coincidence interface of Al(111) with Al2-terminated α-Al2O3(0001), 3:1 coincidence cell, rotation angle 30°, Al2O3 strained by 2.8% and 2.8% by DFT (r2SCAN) (remark: not checked against measurements; an idealized interface; the interface's composition is only metastable) → Wcl inside Al (interfacial Al layer stays attached) 1.67 J/m2